Computed values

Task: estimate the hybrid DFT (HSE06) result for a H-site vacancy in C₆H₁₂O₂ [P-1, triclinic] (Wyckoff site 2i, x = 0.13, y = 0.22, z = 0.2).
Answer: (+1/0) CTL above the VBM 1.80 eV, (+1/0) CTL below the CBM 5.32 eV, (0/−1) CTL above the VBM 6.51 eV and (0/−1) CTL below the CBM 0.61 eV

Task: estimate the DFT (r2SCAN) result for a Mg–vacancy defect pair (Mg(Al)–V(Al)) in θ-aluminium oxide [C2/m, monoclinic] (remark: Mg_Al–v_Al(-3) may not be converged; Mg_Al–v_Al(-4) may not be converged; Mg_Al–v_Al can rearrange into a lower defect).
Answer: (−3/−4) CTL above the VBM 1.96 eV

Q: What does DFT (r2SCAN) give for a Ti–vacancy defect pair (Ti(Si)–V(Si)) in 4H-carborundum (remark: Ti_Si–v_Si(-1) can rearrange into a lower defect; Ti_Si–v_Si can rearrange into a lower defect)?
A: The (−1/−2) CTL above the VBM is 1.76 eV.

Task: estimate the DFT (r2SCAN) result for a Si–Ti defect pair (Si(N)–Ti(Si)) in β-trisilicon tetranitride (remark: some electrons of Si_N–Ti_Si(-3) may be the host's own).
Answer: (−2/−3) CTL above the VBM 4.74 eV

Q: What does hybrid DFT (HSE06) give for a Zr-site vacancy in scheelite zirconium orthogermanate (remark: further charges may be stable)?
A: The (0/−4) CTL above the VBM is 1.94 eV and the (0/−4) CTL below the CBM is 3.84 eV.

Q: What does hybrid DFT (HSE06) give for an O-site vacancy in okayamalite (Ca₂SiB₂O₇) (crystallographic site 8f, atomic coordinates (0.08, 0.18, 0.81)) (remark: further charges may be stable)?
A: The (+2/0) CTL above the VBM is 3.65 eV, the (+2/0) CTL below the CBM is 4.08 eV, the (0/−1) CTL above the VBM is 6.27 eV, the (0/−1) CTL below the CBM is 1.45 eV, the (−1/−2) CTL above the VBM is 6.49 eV and the (−1/−2) CTL below the CBM is 1.23 eV.

Q: What does PBE0 give for an Al–B defect pair (Al(Mg)–B(Mg)) in rocksalt magnesia (remark: Al_Mg–B_Mg can rearrange into a lower defect)?
A: The (+2/+1) CTL above the VBM is 5.81 eV.

Q: What does DD-RSH-CAM give for a N-site vacancy in ordered Ga₀.₂₅Al₀.₇₅N [P-43m, cubic]?
A: The (0/−1) CTL above the VBM is 4.99 eV and the (0/−1) CTL below the CBM is 0.50 eV.

Q: What does hybrid DFT (HSE06) give for a Sn–Te defect pair (Sn(Si)–Te(Si)) in diamond cubic elemental silicon [Fd-3m, cubic]?
A: The (+2/+1) CTL above the VBM is 0.77 eV, the (+2/+1) CTL below the CBM is 0.37 eV, the (+1/0) CTL above the VBM is 1.03 eV and the (+1/0) CTL below the CBM is 0.12 eV.

Q: What does r2SCAN with HSE06 band edges give for a Ge-on-Cu antisite in copper cadmium germanium selenide [Pmn2₁, orthorhombic]?
A: The (+2/+1) CTL above the VBM is 0.07 eV, the (+2/+1) CTL below the CBM is 0.87 eV, the (+1/0) CTL above the VBM is 0.93 eV and the (+1/0) CTL below the CBM is 0.01 eV.

Task: estimate the r2SCAN with HSE06 band edges result for an O self-interstitial in wurtzite zinc(II) oxide [P6₃mc, hexagonal] (remark: further charges may be stable).
Answer: (0/−2) CTL above the VBM 2.47 eV and (0/−2) CTL below the CBM 0.05 eV

Task: estimate the PBE0 result for Hf on Al's site next to Mg on Al's site in wurtzite AlN [P63mc].
Answer: (+1/0) CTL above the VBM 0.60 eV and (0/−1) CTL above the VBM 5.75 eV

Task: estimate the hybrid DFT (HSE06) result for a P-on-Zn antisite in chalcopyrite zinc tin diphosphide.
Answer: (0/−1) CTL above the VBM 1.43 eV and (0/−1) CTL below the CBM 0.25 eV

Q: What does r2SCAN+rVV10 with HSE06 band edges give for a Mg-on-Y substitution in YAuS₂ [R-3m, rhombohedral]?
A: The (0/−1) CTL above the VBM is 0.08 eV and the (0/−1) CTL below the CBM is 2.67 eV.

Task: estimate the DFT (r2SCAN) result for a Se–H defect pair (Se(S)–Hᵢ) in molybdenite (molybdenum(IV) sulfide) [P6₃/mmc, hexagonal].
Answer: (+1/0) CTL above the VBM 0.72 eV and (0/−1) CTL above the VBM 0.82 eV

Q: What does hybrid DFT (HSE06) give for a Bi-on-Pb substitution in Pb₆B₁₀O₂₁ [P-1, triclinic] (Wyckoff site 2i, x = 0.24, y = 0.26, z = 0.06) (remark: further charges may be stable)?
A: The (+1/−1) CTL above the VBM is 3.42 eV and the (+1/−1) CTL below the CBM is 0.94 eV.

Task: estimate the r2SCAN with HSE06 band edges result for P on O's site in HfO2 [Pca21] (site 4a at 0.13 0.43 0.36) (remark: further charges may be stable).
Answer: (+3/+1) CTL above the VBM 2.74 eV, (+3/+1) CTL below the CBM 3.34 eV, (+1/0) CTL above the VBM 3.18 eV, (+1/0) CTL below the CBM 2.90 eV, (0/−1) CTL above the VBM 3.26 eV and (0/−1) CTL below the CBM 2.83 eV

Q: What does r2SCAN+rVV10 with HSE06 band edges give for Na vacancy in Na3Tm2InSe6 [C2/m] (site 4g at 0 0.33 0) (remark: further charges may be stable; 4f levels left out)?
A: The (0/−1) CTL above the VBM is 0.26 eV and the (0/−1) CTL below the CBM is 1.94 eV.

Q: What does r2SCAN with HSE06 band edges give for a Fe-on-Be substitution in orthorhombic beryllium silicon nitride?
A: The (+2/+1) CTL above the VBM is 0.27 eV, the (+2/+1) CTL below the CBM is 6.23 eV, the (+1/0) CTL above the VBM is 2.71 eV, the (+1/0) CTL below the CBM is 3.79 eV, the (0/−1) CTL above the VBM is 4.81 eV and the (0/−1) CTL below the CBM is 1.69 eV.

Q: What does PBE0 give for a F–H defect pair (F(O)–Hᵢ) in ordered Hf₀.₅Zr₀.₅O₂ [Pc, monoclinic] (ordered mixed crystal)?
A: The (+2/0) CTL above the VBM is 4.19 eV and the (0/−2) CTL above the VBM is 5.46 eV.

Task: estimate the hybrid DFT (HSE06) result for a Mn–vacancy defect pair (Mn(Ga)–V(N)) in wurtzite gallium(III) nitride.
Answer: (+3/+2) CTL above the VBM 0.38 eV, (+3/+2) CTL below the CBM 2.81 eV, (+2/+1) CTL above the VBM 0.63 eV, (+2/+1) CTL below the CBM 2.56 eV, (+1/0) CTL above the VBM 0.82 eV and (+1/0) CTL below the CBM 2.38 eV

Q: What does hybrid DFT (HSE06) give for a Cl-on-O substitution in alpha-BaHf(PO₄)₂ (Wyckoff site 4i, x = 0.31, y = 0, z = 0.9)?
A: The (+1/−1) CTL above the VBM is 4.41 eV and the (+1/−1) CTL below the CBM is 2.42 eV.

Task: estimate the hybrid DFT (HSE06) result for a Se-site vacancy in Ag₃InAl₂Se₆ [I-4, tetragonal] (8g (0.23, 0.26, 0.12)).
Answer: (+2/0) CTL above the VBM 0.55 eV, (+2/0) CTL below the CBM 1.26 eV, (0/−1) CTL above the VBM 1.70 eV and (0/−1) CTL below the CBM 0.10 eV

Task: estimate the DD-RSH-CAM result for a Te-site vacancy in LaCuTeS [P2₁/c, monoclinic] (remark: further charges may be stable).
Answer: (+2/0) CTL above the VBM 0.85 eV and (+2/0) CTL below the CBM 0.24 eV

Task: estimate the hybrid DFT (HSE06) result for a Lu-site vacancy in scheelite-type lutetium vanadate (remark: further charges may be stable).
Answer: (−1/−3) CTL above the VBM 1.52 eV and (−1/−3) CTL below the CBM 2.65 eV

Q: What does r2SCAN+rVV10 with HSE06 band edges give for Ag on Hg's site in AgHg2AlTe4 [I-42m]?
A: The (0/−1) CTL above the VBM is 0.05 eV and the (0/−1) CTL below the CBM is 0.92 eV.

Task: estimate the hybrid DFT (HSE06) result for a Ho-on-K substitution in Rb₂K₂OI₂ [I4/mmm, tetragonal] (remark: further charges may be stable; 4f levels left out).
Answer: (+2/+1) CTL above the VBM 1.53 eV, (+2/+1) CTL below the CBM 0.91 eV, (+1/0) CTL above the VBM 2.02 eV and (+1/0) CTL below the CBM 0.42 eV

Q: What does DD-RSH-CAM give for Ge on P's site in pyrite-type PtP2 [Pa-3]?
A: The (0/−1) CTL above the VBM is 0.00 eV and the (0/−1) CTL below the CBM is 1.39 eV.

Q: What does r2SCAN with HSE06 band edges give for a Sn-on-As substitution in zincblende gallium(III) arsenide [F-43m, cubic]?
A: The (+1/0) CTL above the VBM is 0.00 eV, the (+1/0) CTL below the CBM is 1.35 eV, the (0/−1) CTL above the VBM is 0.42 eV and the (0/−1) CTL below the CBM is 0.93 eV.
Measurements on GaAs (F-43m) find a defect level below the conduction band of 5.817 meV (for Sn, donor) and a defect level above the valence band of 0.18 eV (for Sn, acceptor, As site, luminescence). Measurements on GaAs (zincblende, F-43m) find a defect level below the conduction band of 0.006 eV (for Sn, donor) and a defect level above the valence band of 0.17 eV (for Sn, acceptor).

Q: What does r2SCAN with HSE06 band edges give for a Ge-site vacancy in ordered CdSn₀.₅Ge₀.₅P₂ [I-4, tetragonal]?
A: The (+2/0) CTL above the VBM is 0.26 eV and the (+2/0) CTL below the CBM is 1.14 eV.

Task: estimate the r2SCAN with HSE06 band edges result for a Zr-on-Sc substitution in scandium sesquisulfide [Fddd, orthorhombic] (16g (0.12, 0.12, 0.04)) (remark: further charges may be stable).
Answer: (+1/0) CTL above the VBM 1.97 eV and (+1/0) CTL below the CBM 0.02 eV

Task: estimate the hybrid DFT (HSE06) result for a Mg-site vacancy in ordered Mg₀.₂₅Hg₀.₂₅Zn₀.₅S [I-42m, tetragonal].
Answer: (+2/0) CTL above the VBM 0.84 eV, (+2/0) CTL below the CBM 1.84 eV, (0/−2) CTL above the VBM 1.31 eV and (0/−2) CTL below the CBM 1.37 eV